Relaxed structures from a DFT study of an O vacancy near the interface of nitrided SiO2 on the polar faces of 4H-SiC

They can include metastable forms and reference structures, such as a clean host or a free molecule. Learned potentials proposed many of the starting structures, and made any amorphous part.

A periodic cell (C166H6N26O123Si244, charge +1, net moment 1 μB), relaxed in HSE06:
565
Lattice="10.6704 11.089 0 -11.524 11.089 0 -0.4669 -0.38 26.8402" pbc="T T T"
C -3.532 11.793 0.563
C 7.562 11.786 0.571
C 0.191 7.957 0.73
C -9.494 13.161 0.715
C 1.606 13.155 0.738
C 2.862 18.385 0.707
C -0.22 19.037 0.697
C -0.973 2.937 0.832
C -4.759 6.52 0.759
C -1.393 14.032 0.825
C -5.195 17.622 0.777
C 1.211 5.071 0.891
N -2.72 8.792 0.921
N 8.377 8.79 0.917
N -5.689 9.57 0.894
N 5.413 9.569 0.916
N -0.551 10.974 0.931
N 10.545 10.974 0.922
N -6.516 12.472 0.946
C 0.789 16.151 0.887
N -1.846 5.83 1.038
C 3.341 7.313 0.96
N -8.645 10.254 0.962
N 2.456 10.253 0.962
N 4.582 12.468 0.955
N -4.426 14.704 0.994
N 6.671 14.699 1
N -7.327 15.381 0.991
N 3.769 15.376 0.999
N -2.275 16.916 1.032
Si -6.069 7.858 1.304
Si 2.001 8.552 1.338
Si -1.053 9.298 1.344
Si -3.992 10.011 1.281
Si 7.108 10.009 1.292
Si -1.792 12.227 1.334
Si 9.303 12.222 1.337
Si 1.566 19.643 1.349
Si -1.475 20.379 1.319
Si 0.765 3.34 1.444
Si 2.95 5.53 1.434
Si -3.051 7.082 1.426
Si 5.048 7.871 1.369
Si -6.956 10.763 1.385
Si 4.143 10.76 1.395
Si -9.945 11.419 1.373
Si 1.155 11.415 1.385
Si -4.841 12.997 1.371
Si 6.256 12.993 1.377
Si -7.762 13.686 1.38
Si 3.337 13.681 1.391
Si 0.34 14.426 1.45
Si 2.52 16.61 1.446
Si -3.476 18.169 1.424
Si -2.323 4.14 1.462
Si -0.16 6.257 1.507
Si -2.747 15.23 1.457
Si -5.68 15.874 1.455
Si 5.417 15.87 1.456
Si -0.586 17.342 1.487
C -6.103 7.776 3.215
C -0.976 9.247 3.244
C -3.969 10.034 3.206
C 7.136 10.033 3.215
C -1.84 12.226 3.235
C 9.259 12.224 3.235
C 1.566 19.589 3.243
C -1.395 20.331 3.228
C 0.747 3.337 3.309
C -2.265 4.091 3.324
C 2.884 5.563 3.315
C -0.121 6.291 3.349
C -3.121 7.06 3.298
C 5.019 7.787 3.27
C 1.987 8.506 3.252
C -6.955 10.737 3.267
C 4.143 10.737 3.277
C -9.944 11.473 3.262
C 1.153 11.472 3.271
C -4.812 12.949 3.258
C 6.286 12.947 3.264
C -7.811 13.684 3.273
C 3.288 13.683 3.281
C 0.321 14.426 3.313
C -2.691 15.18 3.32
C -5.666 15.924 3.319
C 5.43 15.921 3.32
C 2.457 16.657 3.312
C -0.544 17.379 3.336
C -3.542 18.149 3.298
Si 0.302 1.608 3.897
Si 2.455 3.833 3.926
Si -0.549 4.563 3.94
Si -3.541 5.333 3.938
Si 4.585 6.068 3.927
Si 1.595 6.792 3.923
Si -1.41 7.543 3.925
Si -4.4 8.303 3.875
Si 6.715 8.305 3.9
Si -7.387 9.009 3.876
Si 3.709 9.01 3.89
Si 0.721 9.744 3.895
Si -2.262 10.493 3.867
Si 8.842 10.49 3.865
Si -5.248 11.234 3.892
Si 5.852 11.231 3.899
Si -8.236 11.963 3.902
Si 2.861 11.962 3.911
Si -0.126 12.697 3.901
Si -3.116 13.446 3.905
Si 7.981 13.443 3.907
Si -6.097 14.184 3.908
Si 5.001 14.182 3.914
Si 2.028 14.922 3.928
Si -0.975 15.653 3.938
Si -3.966 16.422 3.937
Si 4.157 17.156 3.919
Si 1.165 17.879 3.921
Si -1.831 18.63 3.919
Si 0.297 20.832 3.884
C 0.301 1.608 5.787
C 2.448 3.835 5.808
C -0.548 4.569 5.816
C -3.541 5.327 5.816
C 4.582 6.064 5.81
C 1.589 6.794 5.812
C -1.412 7.54 5.807
C -4.404 8.285 5.781
C 6.704 8.286 5.798
C -7.387 9.005 5.781
C 3.71 9.007 5.793
C 0.725 9.739 5.789
C -2.264 10.483 5.769
C 8.839 10.481 5.768
C -5.249 11.229 5.791
C 5.85 11.227 5.797
C -8.234 11.964 5.794
C 2.863 11.964 5.802
C -0.127 12.698 5.791
C -3.112 13.442 5.795
C 7.985 13.44 5.796
C -6.091 14.185 5.796
C 5.006 14.184 5.801
C 2.021 14.925 5.81
C -0.974 15.659 5.815
C -3.965 16.417 5.815
C 4.153 17.154 5.804
C 1.162 17.882 5.808
C -1.834 18.628 5.804
C 0.302 20.827 5.78
Si 0.737 3.334 6.412
Si -2.265 4.084 6.41
Si 2.877 5.564 6.419
Si -0.128 6.306 6.413
Si -3.121 7.052 6.424
Si -6.104 7.786 6.422
Si 4.997 7.786 6.425
Si 2.007 8.516 6.43
Si -0.981 9.261 6.418
Si -3.97 10.001 6.412
Si 7.133 10.002 6.419
Si -6.956 10.73 6.415
Si 4.142 10.731 6.422
Si -9.941 11.46 6.4
Si 1.154 11.461 6.407
Si -1.834 12.201 6.401
Si 9.265 12.199 6.399
Si 6.28 12.949 6.423
Si -4.817 12.95 6.42
Si -7.795 13.69 6.412
Si 3.301 13.69 6.418
Si 0.31 14.425 6.416
Si -2.69 15.175 6.412
Si -5.67 15.914 6.426
Si 5.424 15.914 6.427
Si 2.45 16.654 6.42
Si -0.553 17.394 6.416
Si -3.54 18.14 6.43
Si 1.582 19.604 6.426
Si -1.404 20.348 6.417
C -1.407 1.104 8.277
C 0.737 3.335 8.293
C -2.271 4.088 8.281
C -5.251 4.821 8.315
C 2.88 5.562 8.297
C -0.134 6.31 8.29
C -3.118 7.046 8.316
C -6.106 7.778 8.313
C 4.994 7.778 8.316
C -9.091 8.511 8.324
C 2.005 8.512 8.328
C -0.979 9.261 8.312
C -3.971 9.995 8.306
C 7.129 9.997 8.311
C -6.958 10.726 8.312
C 4.14 10.728 8.318
C -9.939 11.453 8.28
C 1.157 11.454 8.287
C -1.834 12.192 8.28
C -4.817 12.951 8.309
C 6.279 12.951 8.313
C -7.789 13.691 8.29
C 3.306 13.691 8.296
C 0.31 14.425 8.298
C -2.695 15.178 8.284
C -5.673 15.91 8.313
C 2.451 16.652 8.298
C -0.559 17.398 8.292
C -3.54 18.133 8.32
C -1.403 20.349 8.31
Si -1.005 2.837 8.862
Si -3.967 3.592 8.934
Si 1.165 5.095 8.881
Si -1.832 5.804 8.925
Si -4.827 6.547 8.942
Si 0.291 8.023 8.947
Si -2.686 8.773 8.938
Si -5.677 9.494 8.945
Si 5.422 9.496 8.948
Si -11.639 10.983 8.933
Si -0.543 10.983 8.937
Si -3.537 11.718 8.933
Si 7.561 11.719 8.936
Si -6.525 12.454 8.935
Si 4.571 12.455 8.941
Si -9.486 13.165 8.881
Si 1.608 13.166 8.89
Si -1.431 13.926 8.867
Si -4.391 14.681 8.934
Si -7.376 15.414 8.941
Si 3.715 15.415 8.947
Si 0.737 16.185 8.891
Si -2.254 16.893 8.934
Si -5.249 17.635 8.943
Si -3.11 19.861 8.941
Si -7.81 7.279 8.956
Si 3.29 7.28 8.952
Si -8.667 10.234 8.952
Si 2.43 10.237 8.954
Si -0.134 19.11 8.951
C -1.013 2.834 10.711
C 1.166 5.105 10.741
C -9.476 13.153 10.741
C -1.439 13.92 10.716
C -3.961 3.596 10.828
C -1.83 5.798 10.825
C -4.825 6.543 10.838
C -2.683 8.778 10.833
C -5.683 9.481 10.846
C 5.414 9.483 10.848
C -11.632 10.991 10.837
C -0.536 10.988 10.845
C -3.535 11.72 10.831
C 7.562 11.722 10.832
C -6.53 12.452 10.829
C 4.566 12.453 10.837
C 1.618 13.15 10.753
C -4.384 14.684 10.828
C -7.372 15.413 10.847
C 0.738 16.194 10.752
C -2.251 16.887 10.835
C -5.247 17.632 10.838
C -3.108 19.867 10.833
C -7.818 7.268 10.863
C 3.28 7.27 10.859
C 0.278 8.017 10.857
C -8.673 10.226 10.863
C 2.424 10.23 10.866
C 3.714 15.413 10.854
C -0.148 19.104 10.859
Si 0.733 3.33 11.127
Si 0.305 14.421 11.143
Si -1.387 1.143 11.431
Si -2.233 4.061 11.428
Si -3.11 7.046 11.424
Si -3.979 9.999 11.45
Si 7.121 9.998 11.45
Si -1.816 12.23 11.435
Si -4.824 12.96 11.434
Si 6.273 12.961 11.437
Si -7.817 13.686 11.449
Si -2.657 15.151 11.434
Si -3.532 18.135 11.431
Si -5.241 4.818 11.465
Si 2.85 5.535 11.464
Si -0.125 6.271 11.461
Si -6.114 7.75 11.489
Si 4.989 7.749 11.485
Si -9.114 8.493 11.483
Si 1.985 8.499 11.469
Si -0.982 9.278 11.47
Si -6.957 10.724 11.455
Si 4.141 10.725 11.459
Si -9.933 11.482 11.494
Si 1.161 11.48 11.505
Si 3.276 13.686 11.461
Si -5.656 15.909 11.47
Si 2.415 16.628 11.489
Si -0.547 17.364 11.487
Si -1.405 20.368 11.471
C 0.735 3.324 12.852
C 0.306 14.411 12.867
C -1.368 1.172 13.331
C -3.102 7.054 13.293
C -3.987 10.007 13.339
C 7.11 10.008 13.336
C -6.96 10.709 13.345
C -1.797 12.253 13.336
C -4.84 12.97 13.303
C 6.256 12.972 13.306
C -3.525 18.145 13.295
C -2.198 4.05 13.354
C -5.208 4.824 13.373
C 2.831 5.495 13.397
C -0.133 6.244 13.41
C -6.131 7.718 13.414
C 4.969 7.717 13.408
C -9.132 8.482 13.368
C 1.967 8.488 13.362
C -0.992 9.302 13.393
C 4.136 10.708 13.353
C -7.833 13.699 13.358
C 3.256 13.695 13.371
C -2.62 15.135 13.352
C -5.616 15.918 13.386
C 2.394 16.587 13.428
C -0.556 17.338 13.44
C -1.413 20.4 13.379
C -9.931 11.504 13.483
C 1.159 11.494 13.512
Si 0.363 1.835 13.876
Si -2.691 2.354 13.92
Si 2.218 3.73 13.858
Si -0.373 4.373 13.871
Si -3.463 5.321 13.885
Si -1.421 7.567 13.931
Si -7.418 8.981 13.924
Si 3.691 8.978 13.913
Si -2.299 10.553 13.946
Si 8.804 10.553 13.937
Si -5.27 11.249 13.935
Si 5.831 11.248 13.938
Si -0.073 12.928 13.895
Si -3.118 13.444 13.917
Si 1.78 14.822 13.882
Si -0.801 15.469 13.892
Si -3.857 16.418 13.915
Si -1.847 18.67 13.949
Si -6.551 5.958 14.05
Si 4.555 5.955 14.039
Si 1.568 6.727 13.986
Si -4.403 8.263 13.959
Si 6.703 8.262 13.962
Si -8.189 11.976 13.991
Si 2.907 11.974 14.008
Si -6.101 14.214 13.978
Si 4.99 14.212 13.982
Si -10.382 9.742 14.06
Si 0.706 9.729 14.066
Si 1.136 17.82 14.081
C 0.754 3.305 15.163
C 0.304 14.387 15.181
H -4.372 8.256 15.441
H 6.71 8.258 15.442
O -3.252 5.454 15.513
O -7.617 8.943 15.545
O 3.484 8.914 15.544
O -3.564 16.541 15.528
O -2.707 2.189 15.56
O -2.537 10.723 15.591
O 8.553 10.738 15.57
O -7.882 12.06 15.613
O 3.22 12.053 15.631
O -3.13 13.27 15.555
O 4.527 5.664 15.682
N -1.578 7.722 15.674
N -5.22 11.496 15.679
N 5.877 11.499 15.681
N -6.146 14.19 15.739
N 4.951 14.194 15.746
O 4.131 16.76 15.692
N -2.02 18.866 15.661
N 1.608 6.769 15.773
N 0.716 9.355 15.843
N 0.301 20.519 15.804
N 1.203 17.889 15.86
Si 2.135 8.394 16.244
Si -3.602 11.84 16.181
Si 7.499 11.84 16.182
H 0.745 3.25 16.253
Si -8.976 8.445 16.279
Si -6.466 12.552 16.273
Si 4.639 12.556 16.283
H 0.287 14.363 16.268
Si -2.173 6.267 16.37
Si -2.531 17.409 16.42
O -0.804 5.341 16.512
Si -0.639 8.713 16.701
Si -6.513 15.577 16.719
Si 4.586 15.58 16.729
O -1.161 16.536 16.691
Si -1.05 19.866 16.688
Si 0.598 6.051 16.921
Si 0.182 17.352 17.175
O -4.982 5.174 17.726
O -5.409 16.267 17.696
O -3.299 17.852 17.741
O -0.402 18.777 17.715
O -2.825 6.683 17.756
O -0.051 7.45 17.767
O 2.507 8.341 17.79
O -8.53 8.459 17.807
O 7.488 11.944 17.761
O -3.601 11.958 17.76
O -7.605 15.011 17.821
O 3.501 15.011 17.834
O -1.755 20.78 17.821
O -1.263 9.551 17.912
O -6.624 12.596 17.886
O 4.496 12.604 17.901
O 1.092 5.536 18.398
Si -4.208 6.336 18.525
Si -4.642 17.427 18.513
O 0.722 16.753 18.606
O -5.073 7.692 18.676
O 5.968 7.667 18.689
Si -7.531 13.661 18.732
Si 3.574 13.662 18.741
O 0.287 0.642 18.813
O -0.158 11.709 18.792
O 2.094 13.035 18.906
O -9.015 13.073 18.949
Si -1.087 10.459 19.239
Si -1.51 21.556 19.211
Si 0.371 6.717 19.302
Si 2.471 8.827 19.315
Si -8.63 8.859 19.35
O 6.023 10.327 19.313
O -5.081 10.352 19.296
O 2.04 10.375 19.334
Si -3.909 11.476 19.258
Si 7.196 11.456 19.261
O -9.007 10.429 19.412
Si 1.29 11.808 19.524
Si -9.805 11.829 19.568
Si -5.552 8.846 19.717
Si 5.54 8.825 19.731
O -2.54 10.802 19.75
O 8.572 10.826 19.775
O -3.629 5.823 19.938
O -7.138 8.746 19.948
O 3.935 8.742 19.939
O -4.084 16.891 19.921
O 1.39 7.755 19.989
Si 0.251 17.473 20.024
O -0.898 6.18 20.125
O -4.085 12.815 20.133
O 6.988 12.805 20.122
O -1.386 17.308 20.124
O 1.005 18.93 20.079
O -6.891 13.851 20.191
O 4.163 13.857 20.222
O -0.378 9.813 20.578
O -0.802 20.913 20.558
O -2.162 3.87 20.84
Si -2.285 5.489 20.763
Si -2.723 16.613 20.754
O -2.604 14.986 20.869
O -4.868 8.481 21.123
O 0.991 11.96 21.117
O 6.185 8.456 21.152
O -10.134 11.981 21.16
Si -3.185 2.689 21.324
Si -3.614 13.805 21.338
O 0.757 16.765 21.395
Si -6.401 13.675 21.715
Si 4.694 13.703 21.739
Si -10.897 10.696 21.825
Si 0.205 10.716 21.828
O -4.998 14.469 21.873
O 6.117 14.478 21.855
O -2.499 6.102 22.225
O -3.476 10.435 22.153
O 7.589 10.412 22.166
O -6.072 12.15 22.162
O 5.024 12.174 22.177
O -2.973 17.232 22.215
O -2.469 1.828 22.492
Si -4.473 9.221 22.486
Si 6.589 9.203 22.51
O -2.9 12.944 22.51
O -7.573 14.163 22.694
O -0.587 0.051 22.767
O -9.832 9.949 22.791
O 1.259 9.976 22.796
O -1.001 11.199 22.752
O 3.569 14.216 22.758
O 2.265 7.126 22.968
Si -2.56 11.443 23.009
Si 8.529 11.412 23.006
Si 0.859 16.872 23
O -5.753 9.813 23.26
O 5.295 9.815 23.253
O 1.898 4.482 23.355
O -3.723 8.156 23.391
Si -3.385 6.598 23.473
O 7.307 8.151 23.452
Si -6.226 11.324 23.547
O 1.409 15.457 23.518
Si -3.801 17.693 23.502
O 1.903 18.009 23.463
O -4.731 5.722 23.648
Si 4.858 11.336 23.551
O -5.122 16.782 23.699
Si 1.423 5.954 23.761
O -0.16 6.111 23.836
O -0.527 17.199 23.752
O -7.784 11.31 23.888
O 3.297 11.339 23.881
Si 3.173 3.667 23.958
Si 2.756 14.76 24.034
Si -9.062 10.377 24.157
Si 2.031 10.401 24.16
Si 2.938 7.572 24.418
O 4.496 7.264 24.564
O -2.898 11.108 24.569
O 8.184 11.099 24.571
O 4.224 4.617 24.735
O -6.523 7.332 24.684
Si 5.258 5.848 24.817
Si -5.818 5.879 24.83
O -2.541 6.516 24.825
Si -8.119 7.534 24.799
O 5.711 11.938 24.803
O -5.37 11.954 24.788
O 3.76 15.785 24.775
O -2.883 17.633 24.808
O -8.553 9.065 24.923
O 2.563 9.053 24.862
O -8.972 13.687 24.993
O -10.014 11.248 25.119
O 2.216 13.641 25.071
Si -1.4 17.141 25.113
O -0.088 2.165 25.228
Si -1.073 6.049 25.192
O 2.08 6.41 25.211
O 1.088 11.239 25.151
O -0.474 13.265 25.237
O -2.845 2.351 25.378
O -3.243 13.451 25.372
O -1.173 4.463 25.521
Si 7.171 11.937 25.537
Si -3.913 11.953 25.53
O -1.553 15.565 25.491
Si 1.4 1.674 25.676
Si 1.002 12.762 25.706
Si -1.787 14.006 25.85
Si -1.392 2.899 25.861
O 2.114 17.816 26.143
O -0.725 18.231 26.144
O -5.002 5.879 26.215
O -0.404 7.162 26.187
O -5.497 17.049 26.218
H 0.775 4.704 26.643
H 0.361 15.776 26.638
